crystal  case  theory  remark  result
Pca2₁ ZrO2 with 6.25% Lu on cation sites, compensated by vacancies on 1.56% of O sites  stress-free, one quasi-random Zr30Lu2O63 cell, single domain, axis 1 the long one and 3 along the polarization as counted from fluorite  DFT (PBEsol)  not checked against measurements  e33 -1.33 C/m2; e31 -1.17 C/m2; e32 -1.60 C/m2; e15 -0.18 C/m2; e24 0.76 C/m2
Y,Ta-codoped polar orthorhombic ZrO2 (Pca2₁) with 3.12% Y and 3.12% Ta on the cation sites  stress-free, one quasi-random Zr30YTaO64 cell, single domain, axis 1 the long one and 3 along the polarization as counted from fluorite  r²SCAN+rVV10  not checked against measurements  e33 -1.69 C/m2; e31 -1.77 C/m2; e32 -1.90 C/m2; e15 -0.26 C/m2; e24 0.74 C/m2
Y-doped wurtzite AlN (25% of cations replaced), dopants in full columns along [0001]  stress-free, Al36Y12N48 cell, single domain  hybrid DFT (HSE06)  not checked against measurements  e33 1.86 C/m2; e31 -0.69 C/m2; e15 -0.41 C/m2; piezoelectric stress constant e31,f of a clamped thin film -1.41 C/m2
polar o-ZrO2 with 6.25% of the cations replaced by Ti  (111) film at +3% biaxial strain, one quasi-random Zr30Ti2O64 cell, single domain, axis 1 the long one and 3 along the polarization as counted from fluorite  DFT (LDA)  not checked against measurements  e33 -2.79 C/m2; e31 -3.66 C/m2; e32 -3.55 C/m2; e15 -0.57 C/m2; e24 0.96 C/m2
Pca2₁ Hf0.5Zr0.5O2 with 6.25% Sc on cation sites, compensated by vacancies on 1.56% of O sites  (001) film at -3% biaxial strain, one quasi-random Hf15Zr15Sc2O63 cell, single domain, axis 1 the long one and 3 along the polarization as counted from fluorite  DFT (PBEsol)  not checked against measurements; functionals disagree widely  e33 -0.28 C/m2
scandium-doped wurtzite AlN (25% of cation sites)  stress-free, one quasi-random Al36Sc12N48 cell, single domain  DFT (LDA)  -  e33 2.49 C/m2; e31 -0.79 C/m2; e15 -0.29 C/m2; piezoelectric stress constant e31,f of a clamped thin film -2.26 C/m2
magnesium- and hafnium-codoped wurtzite AlN, with 16.7% and 16.7% of cation sites occupied, respectively  (0001) film at +3% biaxial strain, one quasi-random Al32Mg8Hf8N48 cell, single domain  DFT (LDA)  not checked against measurements  e33 3.91 C/m2; e31 -0.73 C/m2; e15 -0.12 C/m2; piezoelectric stress constant e31,f of a clamped thin film -4.57 C/m2
wurtzite Al0.67Sc0.33N with Y on 4.17% of the cation sites  stress-free, one quasi-random Al30Sc16Y2N48 cell, single domain  DFT (LDA)  not checked against measurements  e33 2.98 C/m2; e31 -0.83 C/m2; e15 -0.26 C/m2; piezoelectric stress constant e31,f of a clamped thin film -3.23 C/m2
polar orthorhombic (Pca21) Hf0.5Zr0.5O2 with S on 6.25% of the anion sites  stress-free, one quasi-random Hf16Zr16O60S4 cell, single domain, axis 1 the long one and 3 along the polarization as counted from fluorite  DFT (LDA)  not checked against measurements  e33 -2.03 C/m2; e31 -0.75 C/m2; e32 -1.35 C/m2; e15 -0.03 C/m2; e24 0.73 C/m2
selenium-substituted Zn0.67Mg0.33O in the wurtzite structure at an anion-site concentration of 2.08%  stress-free, one quasi-random Zn32Mg16O47Se cell, single domain  DFT (PBEsol)  not checked against measurements  e33 1.41 C/m2; e31 -0.62 C/m2; e15 -0.46 C/m2; piezoelectric stress constant e31,f of a clamped thin film -1.38 C/m2
gadolinium-doped wurtzite GaN (33.3% of cation sites)  (0001) film at -1% biaxial strain, one quasi-random Ga32Gd16N48 cell, single domain  DFT (r2SCAN)  not checked against measurements  e33 1.25 C/m2; e31 -0.68 C/m2; e15 -0.44 C/m2; piezoelectric stress constant e31,f of a clamped thin film -1.30 C/m2
lutetium-doped wurtzite Al0.75Sc0.25N (12.5% of cation sites)  stress-free, one quasi-random Al30Sc12Lu6N48 cell, single domain  DFT (PBEsol)  not checked against measurements  e33 2.82 C/m2; e31 -0.81 C/m2; e15 -0.24 C/m2; piezoelectric stress constant e31,f of a clamped thin film -2.87 C/m2
polar orthorhombic (Pca21) ZrO2 with Al on 6.25% of the cation sites and Ta on 6.25% of the cation sites  stress-free, one quasi-random Zr28Al2Ta2O64 cell, single domain, axis 1 the long one and 3 along the polarization as counted from fluorite  DFT (r2SCAN)  not checked against measurements  e33 -1.88 C/m2; e31 -3.05 C/m2; e32 -2.24 C/m2; e15 -0.51 C/m2; e24 0.87 C/m2
beryllium- and zirconium-codoped wurtzite AlN, with 8.33% and 8.33% of cation sites occupied, respectively  stress-free, one quasi-random Al40Be4Zr4N48 cell, single domain  DFT (PBEsol)  not checked against measurements  e33 2.11 C/m2; e31 -0.69 C/m2; e15 -0.32 C/m2; piezoelectric stress constant e31,f of a clamped thin film -1.58 C/m2
strontium- and hafnium-codoped wurtzite AlN, with 4.17% and 4.17% of cation sites occupied, respectively  stress-free, one quasi-random Al44Sr2Hf2N48 cell, single domain  hybrid DFT (HSE06)  not checked against measurements  e33 1.72 C/m2; e31 -0.59 C/m2; e15 -0.35 C/m2; piezoelectric stress constant e31,f of a clamped thin film -1.20 C/m2
zinc- and hafnium-codoped wurtzite AlN, with 8.33% and 8.33% of cation sites occupied, respectively  (0001) film at -1% biaxial strain, one quasi-random Al40Zn4Hf4N48 cell, single domain  r²SCAN+rVV10  not checked against measurements  e33 1.57 C/m2; e31 -0.72 C/m2; e15 -0.39 C/m2; piezoelectric stress constant e31,f of a clamped thin film -1.26 C/m2